When step B, running along a close-packed row and exposing a triangular microfacet, on the titanium-terminated (111) surface of titanium nitride (TiN) [#225] (monolayer-high unreconstructed step from the (221) vicinal surface, terrace width 8.6 Å, most stable edge termination in PBEsol for μ midway between the elemental limits, lowest-coordinated edge atom Ti (CN 3), N excess of 0.67 atoms per step period over bulk plus terraces, for Ti with CN 4 (cutoff 2.53 Å)) is calculated with PBEsol, the displacement u⊥ from the bulk lattice site (normal to the vicinal plane, positive outwards) is -0.06 angstrom, the average bond length change relative to bulk is -2.2 % and the centroid of the occupied d-projected DOS with respect to EF is -2.90 eV.
When O_i point defect near the interface of a-Al₂O₃ on a-SiO₂ (distance 2.0 Å into a-Al₂O₃ from interface 1, bonding: 3 Al (charge +2), 4 Al (charge -2), EF = VBM of a-Al₂O₃, referenced to O₂ molecules) is calculated with r2SCAN (remark: one site in one model; includes a wider rearrangement of the stack; not converged with the cell's size; an unsure charge correction; not checked against measurements), the E_form(q = -2) is 1.36 eV.
When the surface reaction SiH(CH₃)₃_ads → SiH(CH₃)₂_ads + CH₃_ads on Ru(0001) with an O precoverage of 9.8 × 10¹⁴ atoms/cm² (simulation cell of 1.02 nm² in the surface plane) is calculated with harmonic transition-state theory on optB88-vdW//rev-vdW-DF2 (remark: the same calculation in rev-vdW-DF2 missed its lab check on clean surfaces' barriers; the barrier may be too high, as the path starts above the reactants' lowest state; the layer rearranges into a higher form than its reference, and a lower one may exist; any barrier to entering the layer is left out; DFT didn't follow the whole path; may be too fast, as any rise to the separated fragments isn't counted), the log10(reaction probability per collision from the gas) at 300 °C, site blocking by the layer ignored is -7.8.
When the recoil ejection of Si from the surface of Si0.5Ge0.5(100)-(2×1), with one H on each dimer atom (kick along the outward normal to the Si atom, which has 3 Si-Ge and 1 Si-Si bonds to the surface and lies 2.69 Å below the highest atom, 1.22 nm² cell at 0 K, one trajectory after a recoil of 11.6 eV) is calculated with r²SCAN molecular dynamics, the largest force drawing Si back toward the surface is 5.18 eV/Å, the height of the Si atom above its initial position when the force peaks is 0.72 angstrom, the angle between the flight direction and the surface normal as the Si comes clear is 43 degrees, the lateral kinetic energy of the Si atom as it clears the surface is 0.32 eV, the slab kinetic energy at the moment of Si escape is 0.93 eV and the displacement of the most displaced slab atom as the silicon atom clears the surface is 1.88 angstrom.
When the B interstitial (Bᵢ) in tungsten mononitride (WN) [#221] (most favorable site, B 6-fold coordinated to W, μ_B referenced to B₂H₆ consumed and H₂ formed) is calculated with PBEsol on rescaled r²SCAN geometries (remark: not checked against measurements), the heat of solution without zero-point correction is -0.16 eV and the solution energy E_sol with r²SCAN ZPE is -0.45 eV.
When cleavage of the Si–C bond in SiF₃-CH₃, a molecular model of low-k organosilicate glass, by aqueous H₃PO₄ (3 additional explicit water molecules, 1 M etchant, associative mechanism) is calculated with LC-ωPBE-D3(BJ)/SMD//B3LYP-D4 (remark: this method missed its lab check), the G(adduct intermediate) − G(separated reactants) at 25 °C is 34.3 kJ mol⁻¹.
When a 6-atom Nb cluster on bare TaC(100) (lowest flat-lying form) is calculated with r²SCAN+rVV10 (remark: the program warned about an electronic state), the d_min(Nb-Nb) in the cluster is 2.51 angstrom, the nearest-neighbor distance to a surface C atom is 2.05 angstrom, the Bader net charge on the supported cluster (positive = electron-deficient) is 1.82 e, the μ_spin(cluster), Hirshfeld is 3.2 μ_B and the E_adh (vs. isolated cluster at its as-adsorbed geometry, positive if bound) is 20.91 eV.
When the band of the antisymmetric C-H stretch of CH3 bonded to N (the lower in wavenumber of 2 such; one mode per cell) at the reacting site after the step SiMe3(NMe2) → SiMe3* + NMe2* on bare InP(110) surface (lateral cell size 1.5 nm²) is calculated with PBEsol (remark: not checked against measurements; the product may have lower forms), the infrared intensity per cell for polarization perpendicular to the surface is 59 km/mol.
We ran RPBE on rescaled rev-vdW-DF2 geometries on H diffusing outward at the Mo/Si-terminated (110) surface of MoSi₂ in its tetragonal form (H areal density 1.9 nm⁻², from the energetically preferred site 2.15–4.3 Å below the surface to that in the top 2.15 Å) (remark: not checked against measurements) and found that its overall energy barrier without zero-point correction is 0.45 eV.
We ran r²SCAN+rVV10//rev-vdW-DF2 on the reaction MeCpH* → (MeCp)* + H* on Al-terminated D023-ZrAl3(110) (MeCpH: 1-methylcyclopentadiene) (remark: the same calculation in rev-vdW-DF2 missed its lab check) and found that its forward barrier Ea,fwd, referenced to the adsorbed reactant is 0.86 eV and its Ea,app (from the gas-phase reactant) is -0.30 eV.
We ran r²SCAN+rVV10 on rescaled rev-vdW-DF2 geometries on subsurface interstitial C under the Si/Ti-terminated C54-TiSi₂(131) surface (a < b < c, areal density 1.4 C nm⁻², lowest-energy site no deeper than 2.15 Å) (remark: the same calculation in rev-vdW-DF2 missed its lab check on pure metals; a host atom moved far off its site) and found that its carbon absorption energy from CH₄ gas with release of 2 H₂ to the gas phase (positive = endothermic) is 2.18 eV and its energy referenced to carbon adsorbed on the surface is 0.34 eV.
When the third transition state in the aqueous cleavage of the Si-N bond of Si(NH2)(OH)2-NHSiH3 (a cluster model of silicon nitride) by H3PO4 with H3O⁺ (3 further explicit waters, etchant at 1 mol/L, its parts already together, associative path; at this point: Si-N breaks) is calculated with ωB97M-V/SMD//B3LYP-D4, the Si-N WBO (bond to leaving group) is 0.07, the IAO partial charge of the central Si is 1.94 e and the q_IAO(leaving N) is -1.01 e.
When the gas-phase abstraction Rh(EtCp)(CO)2 + NH2 → Rh(cyclo[C(CH2CH2)CHCHCHCH])(CO)2 + NH3 is calculated with ωB97X-D3(BJ), the doublet TS entropy relative to isolated reactants (T = 298 K, p = 1 bar) is -150.6 J/(mol K) and the ΔZPE‡ (doublet, relative to separated reactants) is -1.6 kJ mol⁻¹.
We ran PBE0-D3(BJ)//ωB97X-D3(BJ) on the reactant complex of the gas-phase protolysis Al(CH3CH(CH3)O)(CH3)2 + HBr → Al(CH3)2Br + CH3CH(CH3)OH (singlet state) (remark: not checked against measurements) and found that its relative enthalpy ΔH at 298 K (isolated reactants taken as zero) is -36.4 kJ mol⁻¹.
We ran PBEsol on r²SCAN+rVV10 geometries on Si-for-Hf substitution at the (010)-plane 180° ferroelectric domain wall in o-phase (Pca2_1) HfO₂ (tetragonal pattern kept, polar layers in register, -2% biaxial strain transverse to the polar axis, charge 0, defect at (0, 0, 0) (non-polar parent cell), 1 defect per 52 Å² of wall, path with O staying inside its cation tetrahedron) (remark: not checked against measurements) and found that its ΔE‡ for motion of the undefected domain wall, same area of wall is 0.131 eV.
We ran ωB97M-V/SMD//B3LYP-D4 with 12 explicit outer waters on the aqueous equilibrium [Ag(C2H4NO2)(H2O)2] + C2H4NO2⁻ ⇌ [Ag(C2H4NO2)2]⁻ + 2 H2O (ligand, in any protonation state: glycinate) (remark: this method missed its lab check; the method's mean absolute error on like measurements is 2.5 log units) and found that its log10 of the stability constant at 25 °C is 6.5 and its ΔrG° at 25 °C is -37.3 kJ mol⁻¹.
When the O–Hf complex (Oᵢ–Hf_{Ga}) in monoclinic gallium(III) oxide (charge 0, spin 1/2, on the Ga site with 6 O at a mean 2.00 Å, about C1 symmetry, nucleus: Ga with 5 O at 1.86 to 2.00 Å, 2.0 Å from the atom with the most spin) is calculated with DD-PBE0 on HSE06 geometries (remark: this charge is never the stable one; the isotropic part lacks core polarization), the Fermi contact term for ⁶⁹Ga is -95.0 MHz and the dipolar hyperfine coupling T(⁶⁹Ga) (A∥ = A_iso + 2T) is -2.40 MHz.
When the vacancy–Mg complex (V_{O}–Mg_{Sc}) in C-type scandia (lowest-energy configuration for each charge state) is calculated with HSE06 (remark: not checked against measurements), the change in defect formation energy at -1.5% volumetric strain under hydrostatic deformation, charge state +1, Fermi level at the VBM is -8 meV, the change in defect formation energy at +1.5% volumetric strain under hydrostatic deformation, charge state +1, Fermi level at the VBM is -2 meV, the ΔEf at -2% biaxial strain in the (001) plane, lowest-energy defect orientation, q = +1, EF = E_VBM is 9 meV, the ΔEf at +2% biaxial strain in the (001) plane, lowest-energy defect orientation, q = +1, EF = E_VBM is 45 meV, the E_form(ε = -1%) − E_form(ε = 0), uniaxial σ ∥ [110], q = +1, EF = EV, lowest-energy orientation is -21 meV and the E_form(ε = +1%) − E_form(ε = 0), uniaxial σ ∥ [110], q = +1, EF = EV, lowest-energy orientation is -13 meV.
We ran r2SCAN on an O atom (bonded to 4 Zn; 3.57 Å from the defect) at an O vacancy (charge 0; the missing O was bonded to 5 Zn; nearest metals Zn at 1.9 Å, Zn at 2.0 Å, Zn at 2.1 Å, Zn at 2.4 Å and Zn at 2.6 Å) in amorphous Ga-Zn oxide (Ga:Zn = 1:5) (remark: not checked against measurements; a learned potential made the glass; with the core hole its sign may differ) and found that its O 1s binding energy shift in the initial-state approximation, relative to the O mean in the pristine film is 0.06 eV and its O 1s binding energy shift without final-state effects, relative to the same atom in the absence of the defect is 0.09 eV.
We ran r²SCAN-D4/SMD//B3LYP-D4 on the aqueous oxidation of the Si-C bond of Si(OH)F2-CH3 (a cluster model of a low-k organosilicate) by H2O2 with F⁻ (3 further explicit waters, etchant at 1 mol/L, its parts already together, multistep oxidation) (remark: this method missed its lab check; the change with temperature is unreliable) and found that its base-10 logarithm of the per-bond Eyring rate in s⁻¹ at 80 °C and a pre-associated etchant concentration of 1 mol L⁻¹ is 1.1.
When a surface O atom (bonded to Si, and to V of the adsorbate; 0.3 Å below the adsorbate-free surface's top heavy atom) beside the adsorbed product of the step O-VCl3* + NH3 → O-VCl2(NH2)* + HCl (earlier: VCl4 binds at O-H and loses Cl as HCl) on α-cristobalite SiO2(101) with 4.9 single silanols per nm² (coverage 0.61 per nm²) is calculated with PBEsol ΔSCF on r²SCAN+rVV10 geometries (remark: its lab check passed, but had no case like this; the product may have lower forms), the O 1s BE (vs. E_vac of the adsorbate-free surface, one-point calibration to experiment) is 537.38 eV and the ΔBE(O 1s) vs. the substrate peak is -0.56 eV.
We ran PBEsol on a-Ti₄₈B₁₂N₄₀ (structure obtained by quenching the liquid) (remark: some light atoms bonded to each other; a learned potential made the glass) and found that its ρ is 4.67 g/cc.
When a surface Ta atom (bonded to 3 N, and to O and C of the adsorbate; level with the adsorbate-free surface's top heavy atom; Ta-N 2.22 to 2.26 Å, Ta-adsorbate O 2.22 Å, Ta-adsorbate C 2.25 Å) beside reacted acetic acid (split into C2H3O (on Ta), O (on Ta) and H (on Ta)) on bare θ-TaN(0001), ending in Ta (adsorbed at a surface density of 1.12 × 10¹⁴ per cm²) is calculated with RPBE ΔSCF on r²SCAN+rVV10 geometries (remark: its lab check passed, but had no case like this; the surface is metastable, as it has a lower form; other products may be lower), the ΔBE(Ta 4f7/2) vs. the substrate peak is -0.56 eV.
We ran r2SCAN on an O atom (bonded to 2 In, 1 Ga and 1 Zn at 1.84 to 2.17 Å) in a-InGaZnO (In:Ga:Zn = 1:1:4) (undefected host, quenched structure no. 6) (remark: such values missed their lab check; a learned potential made the glass) and found that its nuclear quadrupole coupling constant C_Q of ¹⁷O is -2.24 MHz and its asymmetry parameter of the nuclear quadrupole interaction is 0.18.
When the reaction F(g) → F(surface) on initially clean Pd(111) after adsorption of 7.6 F atoms per nm² (lateral cell area of 0.79 nm²) is calculated with RPBE//r²SCAN+rVV10 (remark: r2SCAN+rVV10 missed its lab check; a rebuilt layer, which a real surface needn't reach; its electronic state is in doubt; r2SCAN+rVV10's magnetism here may be an artefact), the mean energy change of the reaction on going from zero to this coverage is -2.73 eV.
When the reaction Mo((CH3)3CN)2Cl2* → Mo((CH3)3CN)2Cl* + Cl* on Mo(110) precovered with 2.3 (CH3)3CN per nm² (simulation cell of 1.75 nm² in the surface plane) is calculated with harmonic transition-state theory on optB88-vdW//rev-vdW-DF2 (remark: the same calculation in rev-vdW-DF2 missed its lab check on clean surfaces' barriers; the saddle has no imaginary mode on a rigid slab; may be too fast, as any rise to the separated fragments isn't counted), the log10(reaction probability per collision from the gas) at 300 °C, site blocking by the layer ignored is 0.0.
When the reaction O-H* + Sn(NMe2)4 → O-Sn(NMe2)3* + HNMe2 (first ligand exchange) on hydroxylated anatase TiO₂(001) (4.7 terminal OH nm⁻²) (1.28 nm² slab cell) is calculated with RPBE//r²SCAN+rVV10 (remark: not checked against measurements; other bonds change too), the E(separated products) − E(separated reactants) is -0.68 eV, the reaction energy ΔE, separated reactants → adsorbed products (before desorption) is 0.10 eV and the desorption energy of the gaseous product is -0.79 eV.
We ran optB88-vdW on rev-vdW-DF2 geometries on an ordered monolayer of the sulfonic acid C10H5F17O3S (R-SO3H → RSO3* + H*, R = 1H,1H,2H,2H-perfluorodecyl, H* on a surface anion) on clean α-Al₂O₃(1-102) surface (2.05 molecules/nm², 1 per cell) (remark: not checked against measurements) and found that its reaction energy per molecule relative to the uncoated surface and gas-phase molecules (negative = favorable) is -4.62 eV.
We ran PBEsol on Mo5Si3 [I4/mcm] (W5Si3-type structure, in shear on (010) along [001], other stresses relaxed) and found that its shear component of the Cauchy stress at an imposed shear strain of 1.4% is 1.59 GPa, its shear component of the Cauchy stress at an imposed shear strain of 3.5% is 3.94 GPa, its shear component of the Cauchy stress at an imposed shear strain of 7% is 7.68 GPa, its shear component of the Cauchy stress at an imposed shear strain of 10.5% is 11.1 GPa, its shear component of the Cauchy stress at an imposed shear strain of 14% is 13.9 GPa and its shear component of the Cauchy stress at an imposed shear strain of 17.5% is 15.8 GPa.
When the third transition state in the aqueous cleavage of the B-O bond of B(OH)2-OSi(OH)3 (a cluster model of borosilicate glass) by OH⁻ (2 further explicit waters, etchant at 1 mol/L, associative path; at this point: B-O breaks) is calculated with B3LYP-D4/C-PCM, the r(B–O_leaving) is 2.155 angstrom and the imaginary frequency magnitude is 184 cm-1.
When B migration toward the Al/Rh-terminated (110) face of RhAl from just beneath it (B areal density 1.3 nm⁻², from the energetically preferred site 2.15–4.3 Å below the surface to that in the top 2.15 Å) is calculated with r²SCAN+rVV10 + harmonic transition-state theory on rescaled rev-vdW-DF2 geometries and vibrations (remark: not checked against measurements), the rate constant at 200 °C expressed as log₁₀(k/s⁻¹) is 7.0, the rate constant at 300 °C expressed as log₁₀(k/s⁻¹) is 8.1 and the rate constant at 400 °C expressed as log₁₀(k/s⁻¹) is 8.9.
We ran r²SCAN with a full core hole on an O atom (of a hydroxyl; neighbours Ga at 1.91 Å (which has 4 O), Ga at 1.94 Å (5 O); H at 0.997 Å; 1.0 Å from the defect) at interstitial H (charge +1; as a hydroxyl; nearest metals Ga at 2.4 Å, Ga at 2.5 Å, Ga at 2.5 Å, Zn at 2.6 Å and In at 3.1 Å) in a-InGaZnO (In:Ga:Zn = 1:3:2) (1 eV smearing, energy calibration from the experimental ZnO peak position) (remark: not checked against measurements; a learned potential made the glass) and found that its maximum cross-section σ_max of the 1st of 2 O K-edge absorption peaks is 0.96 Mb and its O K-edge absorption cross section at the 2nd of 2 peaks is 1.57 Mb.